Simulation summary

Within GGA-PBEsol, a neutral germanium vacancy in Co2 Ga1 Ge1 [Fm-3m] (32-atom cell) (remark: doubtful) is found to have a net spin moment of the cell of 6.704 μB. Within vdW-DF-cx, a neutral francium vacancy in Br4 Fr1 Nb1 O1 [C2] (35-atom cell) is found to have a net spin moment of the cell of 0.999 μB and a largest spin moment on one atom of 0.355 μB. A hafnium-on-tungsten substitution (5-fold site) in alpha-La₂W₂O₉ (1 in 4) was studied in GGA-PBEsol (remark: doubtful: the cell isn't fully relaxed), where its net spin moment of the cell equals 2 μB and its largest spin moment on one atom equals 0.440 μB. Au substituting for Ga in alpha-AgGaO2 [R-3m] (1 in 7) was studied in PBEsol+SOC, where its net spin moment of the cell equals 1.953 μB, its largest spin moment on one atom equals 0.773 μB and its largest orbital moment on one atom, in size equals 0.272 μB. Within r²SCAN+rVV10, a chlorine-on-oxygen substitution (2-fold site) in hexagonal lithium potassium sulfate (1 in 24) is found to have a net spin moment of the cell of 1 μB and a largest spin moment on one atom of 0.172 μB. A tungsten-on-indium substitution in beta-indium monoselenide (1 in 16) was studied in DFT-LDA (remark: doubtful: the moment doesn't fit the electron count, so bands are partly filled on this k-mesh), where its net spin moment of the cell equals 0.576 μB and its largest spin moment on one atom equals 0.437 μB. Within GGA-PBEsol, a titanium-on-aluminum substitution (6-fold site) in Al4 Bi2 O9 [Pbam] (1 in 8) (remark: doubtful) is found to have a net spin moment of the cell of 0.391 μB and a largest spin moment on one atom of 0.233 μB. Within DFT-LDA, a neutral phosphorus vacancy (site 2 of 7) in Al1 As1 In7 P7 [Pm] (32-atom cell) (remark: doubtful) is found to have a net spin moment of the cell of 0.336 μB and a largest spin moment on one atom of 0.065 μB. A germanium-on-phosphorus substitution (site 1 of 2) in As1 Ga4 P2 Sb1 [P222₁] (1 in 8) was studied in r²SCAN (remark: doubtful), where its net spin moment of the cell equals 0.222 μB and its largest spin moment on one atom equals 0.048 μB. A neutral aluminum vacancy (site 2 of 3) in Al4 B1 Ga3 N8 [Cm] (32-atom cell) was studied in r²SCAN+D3(BJ), where its net spin moment of the cell equals 3 μB and its largest spin moment on one atom equals 0.600 μB. Within DFT-LDA, a neutral copper interstitial defect in Hf1 S8 Sn2 Zr1 [P2/m] (24-atom cell) (remark: doubtful) is found to have a net spin moment of the cell of 0.006 μB and a largest spin moment on one atom of 0.001 μB. A rhenium-on-niobium substitution in layered lithium niobite (1 in 8) was studied in PBEsol+SOC (remark: doubtful), where its net spin moment of the cell equals 0.209 μB and its largest spin moment on one atom equals 0.040 μB. A phosphorus-on-sulfur substitution (site 2 of 2) in S2 Se4 Zr3 [P3m1] (12.5% P) was studied in HSE06+D3(BJ) (remark: doubtful), where its net spin moment of the cell equals 0.000 μB and its largest spin moment on one atom equals 0.000 μB. A sodium-on-tin substitution in rutile tin dioxide (25% Na) was studied in r²SCAN, where its net spin moment of the cell equals 3 μB and its largest spin moment on one atom equals 0.785 μB. Within GGA-PBEsol, Cd substituting for Li in LiMnO2 [Fddd] (1 in 8) is found to have a net spin moment of the cell of 1 μB and a largest spin moment on one atom of 3.476 μB. Within GGA-PBEsol, a neutral rhodium vacancy in Fe1 Pt1 Rh2 [P4/mmm] (32-atom cell) (remark: doubtful) is found to have a net spin moment of the cell of 30.75 μB. A germanium-on-antimony substitution (3-fold site) in stibnite antimony trisulfide (1 in 16) was studied in BEEF-vdW, where its net spin moment of the cell equals 0.999 μB and its largest spin moment on one atom equals 0.220 μB. Within PBEsol+SOC, a nickel-on-copper substitution in As3 Cu1 O8 [C2/m] (1 in 4) (remark: doubtful: the moment doesn't fit the electron count, so bands are partly filled on this k-mesh) is found to have a net spin moment of the cell of 2.84 μB, a largest spin moment on one atom of 1.489 μB and a largest orbital moment on one atom, in size of 0.174 μB. A scandium-on-copper substitution in chalcopyrite copper gallium sulfide (1 in 10) was studied in N12 (remark: doubtful: the moment doesn't fit the electron count, so bands are partly filled on this k-mesh), where its net spin moment of the cell equals 1.257 μB and its largest spin moment on one atom equals 0.586 μB. Within r²SCAN+rVV10, a zirconium-on-molybdenum substitution (next to 3 Se and 3 Te) in Mo2 Se3 Te1 [P3m1] (1 in 8) (remark: doubtful: the moment doesn't fit the electron count, so bands are partly filled on this k-mesh) is found to have a net spin moment of the cell of 1.869 μB and a largest spin moment on one atom of 0.369 μB. A neutral rubidium vacancy (12-fold site) in Co1 H6 Rb3 [Fm-3m] (40-atom cell) was studied in GGA-PBEsol, where its net spin moment of the cell equals 1 μB and its largest spin moment on one atom equals 0.238 μB. A phosphorus-on-cadmium substitution in wurtzite cadmium telluride (1 in 18) was studied in r²SCAN, where its net spin moment of the cell equals 1 μB and its largest spin moment on one atom equals 0.432 μB. Neutral antisite tungsten on the vanadium sublattice in O12 V6 W1 [R-3] (38-atom cell) was studied in r²SCAN, where its net spin moment of the cell equals 23 μB and its largest spin moment on one atom equals 1.665 μB. A silicon-on-oxygen substitution (5-fold site) in orthorhombic cadmium stannate (1 in 16) was studied in PBEsol+D3 (remark: doubtful: the moment doesn't fit the electron count, so bands are partly filled on this k-mesh), where its net spin moment of the cell equals 1.517 μB and its largest spin moment on one atom equals 0.501 μB. An iron-on-chromium substitution in Ba1 Cr1 S2 [P4/nmm] (1 in 8) was studied in r²SCAN, where its net spin moment of the cell equals 0.000 μB and its largest spin moment on one atom equals 3.408 μB. Within optB86b-vdW, Ba substituting for Y in A-type Y2O3 [P-3m1] (1 in 18) (remark: doubtful: the moment doesn't fit the electron count, so bands are partly filled on this k-mesh) is found to have a net spin moment of the cell of 0.729 μB and a largest spin moment on one atom of 0.076 μB. A phosphorus-on-oxygen substitution in H1 La1 O1 [F-43m] (1 in 8) was studied in MVS, where its net spin moment of the cell equals 0.999 μB and its largest spin moment on one atom equals 0.294 μB. A silver-on-platinum substitution in Bi1 In1 Pt2 Ti2 [Fdd2] (1 in 8) was studied in DFT-LDA (remark: doubtful: the moment doesn't fit the electron count, so bands are partly filled on this k-mesh), where its net spin moment of the cell equals 0.580 μB and its largest spin moment on one atom equals 0.223 μB. Within GGA-PBEsol, a mercury-on-indium substitution (site 2 of 3) in Al1 Ga4 In3 N8 [R3m] (1 in 9) (remark: doubtful) is found to have a net spin moment of the cell of 0.119 μB and a largest spin moment on one atom of 0.031 μB. Within DD-r²SCANH, a neutral N vacancy (site 1 of 3) in VS2N3Br2 [P-1] (32-atom cell) is found to have a net spin moment of the cell of 1 μB and a largest spin moment on one atom of 1.075 μB. Within AM05+U, a magnesium-on-lithium substitution in Ge1 Li2 O5 V1 [P4/nmm] (12.5% Mg) is found to have a net spin moment of the cell of 5 μB and a largest spin moment on one atom of 1.443 μB. A neutral antimony vacancy (site 5 of 7) in Al6 As1 In2 Sb7 [P3m1] (48-atom cell) was studied in N12-SX (remark: doubtful), where its net spin moment of the cell equals 1 μB and its largest spin moment on one atom equals 0.073 μB.